formula	system	functional	remark	result
copper (110) surface, bare before adsorption, with 2.8 × 10¹⁴ N atoms/cm² adsorbed	A = 0.72 nm² per surface cell	r2SCAN+rVV10	-	average Bader charge on added N atoms coordinated to 4 Cu -1.14 e; mean bonded N-Cu interatomic distance, added N attached to 4 Cu 1.857 Å
molybdenum (110) surface, bare before adsorption, with 4.8 × 10¹⁴ F atoms/cm² adsorbed	A = 0.84 nm² per surface cell	r2SCAN+rVV10	-	average Bader charge on added F atoms coordinated to 3 Mo -0.75 e; mean bonded F-Mo interatomic distance, added F attached to 3 Mo 2.238 Å
GaN(0001) with 75% of the surface Ga atoms terminated by OH and 25% by H₂O, after adsorption of 1.9 HF/nm²	A = 1.05 nm² per surface cell	r2SCAN+rVV10	the polar slab has an unscreened field; the starting surface has a lower form	average Bader charge on added H atoms coordinated to 1 O 0.66 e; mean bonded H-O interatomic distance, added H attached to 1 O 1.034 Å
F-containing amorphous HfO₂ (restructured, HF uptake of 0.8 molecules nm⁻²)	A = 1.20 nm² per surface cell	r2SCAN+rVV10	one patch of a glass that a learned potential made	average Bader charge on added F atoms coordinated to 2 Hf -0.76 e; mean bonded F-Hf interatomic distance, added F attached to 2 Hf 2.099 Å
Si₀.₅Ge₀.₅(100)-(2×1), with one H on each dimer atom, after replacing 4.9 H per nm² by F	A = 1.23 nm² per surface cell	r2SCAN+rVV10	a rebuilt layer, which a real surface needn't reach; one random arrangement of the alloy	average Bader charge on added F atoms coordinated to 1 Si -0.87 e; mean bonded F-Si interatomic distance, added F attached to 1 Si 1.591 Å
initially bare Si(100), with buckled dimers (p(2×2)), after adsorbing 1.7 HCl per nm²	1.18 nm² cell	r2SCAN+rVV10	-	average Bader charge on added Cl atoms coordinated to 1 Si -0.78 e; mean bonded Cl-Si interatomic distance, added Cl attached to 1 Si 2.074 Å
F-substituted α-Al₂O₃(0001) (initially bare, 10.2 O replaced per nm², 2 F per replaced O)	A = 1.37 nm² per surface cell	r2SCAN+rVV10	a rebuilt layer, which a real surface needn't reach	average Bader charge on added F atoms coordinated to 2 Al -0.89 e; mean bonded F-Al interatomic distance, added F attached to 2 Al 1.808 Å
initially bare bixbyite Y₂O₃(111) surface after replacement of 1.5 O/nm² with Cl (2 Cl per O replaced)	A = 1.94 nm² per surface cell	r2SCAN+rVV10	-	average Bader charge on added Cl atoms coordinated to 3 Y -0.79 e; mean bonded Cl-Y interatomic distance, added Cl attached to 3 Y 2.842 Å
OH-terminated a-InGaZnO₄ with 3.4 HF/nm² adsorbed (rearranged structure)	A = 1.16 nm² per surface cell	r2SCAN+rVV10	a rebuilt layer, which a real surface needn't reach; one patch of a glass that a learned potential made	average Bader charge on added F atoms coordinated to 1 Ga -0.78 e; mean bonded F-Ga interatomic distance, added F attached to 1 Ga 1.831 Å
O-substituted β-Si₃N₄(101̄0) (initially bare, 2 N → 3 O per site, 1.5 sites/nm²)	A = 1.32 nm² per surface cell	r2SCAN+rVV10	a rebuilt layer, which a real surface needn't reach	average Bader charge on added O atoms coordinated to 2 Si -1.66 e; mean bonded O-Si interatomic distance, added O attached to 2 Si 1.661 Å
structurally rearranged amorphous SiO₂ carrying free OH groups after adsorbing 4.1 HCl molecules per square nanometer	A = 1.45 nm² per surface cell	r2SCAN+rVV10	a rebuilt layer, which a real surface needn't reach; one patch of a glass that a learned potential made	average Bader charge on added H atoms coordinated to 1 O 0.63 e; mean bonded H-O interatomic distance, added H attached to 1 O 0.970 Å
gold (100) surface, bare before adsorption, with 3.0 × 10¹⁴ Br atoms/cm² adsorbed	A = 1.34 nm² per surface cell	r2SCAN+rVV10	-	average Bader charge on added Br atoms coordinated to 2 Au -0.29 e; mean bonded Br-Au interatomic distance, added Br attached to 2 Au 2.589 Å
bixbyite-type In₂O₃(111) with 6.8 HF per nm² adsorbed on the clean surface	A = 1.78 nm² per surface cell	r2SCAN+rVV10	a rebuilt layer, which a real surface needn't reach	average Bader charge on added H atoms coordinated to 1 O 0.64 e; mean bonded H-O interatomic distance, added H attached to 1 O 0.983 Å
initially bare InP(110), after adsorbing 20.4 F per nm²	1.47 nm² cell	r2SCAN+rVV10	a rebuilt layer, which a real surface needn't reach	average Bader charge on added F atoms coordinated to 1 P -0.81 e; mean bonded F-P interatomic distance, added F attached to 1 P 1.561 Å
hydroxylated wurtzite ZnO(0001) (5.6 bridging OH/nm²) following adsorption of 0.9 HCl/nm²	A = 1.08 nm² per surface cell	r2SCAN+rVV10	a rebuilt layer, which a real surface needn't reach; the polar slab has an unscreened field	average Bader charge on added H atoms coordinated to 1 O 0.62 e; mean bonded H-O interatomic distance, added H attached to 1 O 0.985 Å
tungsten (110) surface, bare before adsorption, with 10.6 × 10¹⁴ O atoms/cm² adsorbed	A = 0.85 nm² per surface cell	r2SCAN+rVV10	-	average Bader charge on added O atoms coordinated to 3 W -1.11 e; mean bonded O-W interatomic distance, added O attached to 3 W 2.050 Å
hydroxylated β-Ga2O3(010), with 5.8 terminal OH and 5.8 bridging OH per nm², after adsorbing 1.5 HCl per nm²	1.37 nm² cell	r2SCAN+rVV10	-	average Bader charge on added H atoms coordinated to 1 O 0.64 e; mean bonded H-O interatomic distance, added H attached to 1 O 0.972 Å
platinum (111) surface, bare before adsorption, with 7.5 × 10¹⁴ I atoms/cm² adsorbed	A = 0.80 nm² per surface cell	r2SCAN+rVV10	a rebuilt layer, which a real surface needn't reach; r2SCAN+rVV10's magnetism here may be an artefact	average Bader charge on added I atoms coordinated to 2 Pt 0.06 e; mean bonded I-Pt interatomic distance, added I attached to 2 Pt 2.620 Å
initially clean monoclinic ZrO₂(1̄11) with 5.3 O atoms per nm² replaced by S	A = 1.33 nm² per surface cell	r2SCAN+rVV10	-	average Bader charge on added S atoms coordinated to 3 Zr -1.15 e; mean bonded S-Zr interatomic distance, added S attached to 3 Zr 2.611 Å
anatase TiO₂(101) with 0.9 HBr per nm² adsorbed on the clean surface	A = 1.16 nm² per surface cell	r2SCAN+rVV10	-	average Bader charge on added H atoms coordinated to 1 O 0.62 e; mean bonded H-O interatomic distance, added H attached to 1 O 0.977 Å
Cl-covered RuAl(110) at a coverage of 8.0 Cl atoms/nm², starting from the clean surface	A = 1.00 nm² per surface cell	r2SCAN+rVV10	r2SCAN+rVV10's magnetism here may be an artefact	mean Bader charge (added Cl bonded to 1 Al and 2 Ru) -0.65 e; mean Cl-Ru bond length (added Cl bonded to 1 Al and 2 Ru) 2.525 Å; mean Cl-Al bond length (added Cl bonded to 1 Al and 2 Ru) 2.310 Å
initially clean Ge(100)-p(2×2) with buckled dimers after adsorption of 9.4 Br atoms per nm²	A = 1.28 nm² per surface cell	r2SCAN+rVV10	a rebuilt layer, which a real surface needn't reach	average Bader charge on added Br atoms coordinated to 1 Ge -0.42 e; mean bonded Br-Ge interatomic distance, added Br attached to 1 Ge 2.317 Å
rearranged form of bare C54-TiSi2(001), after adsorbing 5.1 Cl per nm²	A = 1.57 nm² per surface cell	r2SCAN+rVV10	a rebuilt layer, which a real surface needn't reach	average Bader charge on added Cl atoms coordinated to 1 Ti -0.57 e; mean bonded Cl-Ti interatomic distance, added Cl attached to 1 Ti 2.231 Å
ruthenium (101̄0) surface, bare before adsorption, with 4.4 × 10¹⁴ O atoms/cm² adsorbed	A = 0.92 nm² per surface cell	r2SCAN+rVV10	r2SCAN+rVV10's magnetism here may be an artefact	average Bader charge on added O atoms coordinated to 3 Ru -0.90 e; mean bonded O-Ru interatomic distance, added O attached to 3 Ru 2.007 Å